Within DFT (PBEsol), Cd2SnSe3S (Cm) (remark: doubtful) is found to have an orientationally averaged electronic relative permittivity εr,∞ of 7.339 and a mean long-wavelength refractive index of 2.709.
Within DFT (r2SCAN), Au2AlBSe4 (I-4) (remark: doubtful) is found to have an orientationally averaged electronic relative permittivity εr,∞ of 9.743 and a mean long-wavelength refractive index of 3.121.
MgHgS2 (Pmc21) was studied in AK13, where its orientationally averaged electronic relative permittivity εr,∞ equals 4.679 and its mean long-wavelength refractive index equals 2.163.
Within DFT (PBEsol), FrLiHgS2 (I-4m2) (+2.25% shear strain between [110] and [001]) (remark: doubtful) is found to have an orientationally averaged electronic relative permittivity εr,∞ of 5.967 and a mean long-wavelength refractive index of 2.443.